hybrid DFT (HSE06) gives the (110) surface of beta-RbCrCl3 (space group C2/m) (12.0 Å film) (remark: not the ground state) a γ_surf of 0.06 J/m2.

DFT (r2SCAN) predicts that a (110)-oriented surface of V₂FeGa (space group #40) (9.3 Å film) has a γ_surf of 2.61 J/m2.

hybrid DFT (HSE06) gives a (100)-oriented surface of YTaGe (space group #129) (4.0 Å film) (remark: doubtful: it includes the strain energy of another functional's geometry) a γ_surf of 1.84 J/m2.

r2SCAN+SOC gives a (110)-oriented surface of Hf₂TaRu (space group #123) (11.3 Å film) a γ_surf of 2.19 J/m2.

DFT (r2SCAN) predicts that a (001)-oriented surface of VSiO₃ (space group #15) (9.9 Å film) (remark: not the ground state) has a γ_surf of 1.36 J/m2.

SCAN+rVV10 gives the (001) surface of LaCoAl (space group P21/c) (10.1 Å film) (remark: doubtful: it includes the strain energy of another functional's geometry) a γ_surf of 1.48 J/m2.

DFT (PBEsol) predicts that a (112̄0)-oriented surface of ordered Cd₀.₂Zn₀.₈Se₀.₈Te₀.₂ (space group #160) (8.2 Å film) has a γ_surf of 0.27 J/m2.

DFT (r2SCAN) gives the (010) surface of Mg3In2Ga (space group Cmmm) (20.4 Å film) a γ_surf of 0.67 J/m2.

hybrid DFT (HSE06) gives the (11-20) surface of MgHgZn2S4 (space group R3m) (5.9 Å film) a γ_surf of 0.40 J/m2.

hybrid DFT (HSE06) gives a (100)-oriented surface of BaGa₂Ge₂ (space group #139) (8.9 Å film) (remark: doubtful: it includes the strain energy of another functional's geometry) a γ_surf of 0.49 J/m2.

DFT (PBEsol) gives a (110)-oriented surface of MgAgSn (space group #139) (9.0 Å film) a γ_surf of 0.67 J/m2.

hybrid DFT (HSE06) predicts that a (100)-oriented surface of BaIn₂Te₄ (space group #97) (12.7 Å film) has a γ_surf of 0.16 J/m2.

DFT (PBEsol) predicts that a (110)-oriented surface of RhAg₃Zn₄ (space group #123) (4.3 Å film) has a γ_surf of 1.24 J/m2.

PET-OMat-S (machine-learned potential) predicts that the (100) surface of Hf6FeNi (space group I4/mmm) (4.5 Å film) has a γ_surf of 1.44 J/m2.

PET-OMat-S (machine-learned potential) gives a (001)-oriented surface of ZrCoGe (space group #129) (12.8 Å film) a γ_surf of 1.05 J/m2.

mBEEF predicts that the (010) surface of MgCdZnTe3 (space group Cm) (4.5 Å film) (remark: doubtful: it includes the strain energy of another functional's geometry) has a γ_surf of 0.22 J/m2.

PET-MAD-S 1.6 (machine-learned potential) gives a (111)-oriented surface of α′-Ag₃In (7.2 Å film) a γ_surf of 0.73 J/m2.

DFT (r2SCAN) predicts that a (100)-oriented surface of Mg₂Zn₂Al (space group #127) (9.9 Å film) has a γ_surf of 1.04 J/m2.

hybrid DFT (HSE06) predicts that the (110) surface of Zr2NbRh (space group P4/mmm) (11.6 Å film) (remark: doubtful: it includes the strain energy of another functional's geometry) has a γ_surf of 1.92 J/m2.

hybrid DFT (HSE06) gives the (100) surface of Ta4MoC4 (space group I4/m) (3.5 Å film) (remark: doubtful: it includes the strain energy of another functional's geometry) a γ_surf of 3.09 J/m2.

r2SCAN+SOC predicts that a (110)-oriented surface of TaPd₂Zn (space group #123) (4.0 Å film) (remark: doubtful: it includes the strain energy of another functional's geometry) has a γ_surf of 2.03 J/m2.

PET-OMat-S (machine-learned potential) predicts that the (001) surface of Fe2Co (space group Fmmm) (17.8 Å film) has a γ_surf of 2.53 J/m2.

r2SCAN+SOC predicts that a (100)-oriented surface of LaIrRhSnP (space group #129) (4.1 Å film) has a γ_surf of 1.07 J/m2.

DFT (PBEsol) gives a (101̄0)-oriented surface of Tl₂MnSnCl₆ (space group #148) (8.6 Å film) (remark: not the ground state) a γ_surf of 0.12 J/m2.

DFT (r2SCAN) predicts that a (010)-oriented surface of Ba₄SrAu (space group #11) (8.4 Å film) has a γ_surf of 0.34 J/m2.

hybrid DFT (HSE06) predicts that a (100)-oriented surface of Sc₄SiTe₃ (space group #139) (8.5 Å film) (remark: doubtful: it includes the strain energy of another functional's geometry) has a γ_surf of 0.46 J/m2.

SevenNet-0 (machine-learned potential) predicts that the (110) surface of Ir2Rh (space group I4/mmm) (9.5 Å film) has a γ_surf of 2.27 J/m2.

hybrid DFT (HSE06) predicts that a (100)-oriented surface of Ti₃GaN (space group #127) (8.5 Å film) (remark: doubtful: it includes the strain energy of another functional's geometry) has a γ_surf of 2.27 J/m2.

DFT (PBEsol) gives a (110)-oriented surface of RuRhAlSi (space group #216) (10.4 Å film) a γ_surf of 1.79 J/m2.

DFT (r2SCAN) gives a (100)-oriented surface of Sc₂MnRh₃ (space group #65) (6.5 Å film) a γ_surf of 1.93 J/m2.

hybrid DFT (HSE06) gives the (110) surface of TaNb2W3 (space group P4/mmm) (9.1 Å film) (remark: doubtful: it includes the strain energy of another functional's geometry) a γ_surf of 3.06 J/m2.

hybrid DFT (HSE06) gives a (100)-oriented surface of Y₂ScGe₂ (space group #127) (7.3 Å film) (remark: doubtful: it includes the strain energy of another functional's geometry) a γ_surf of 1.59 J/m2.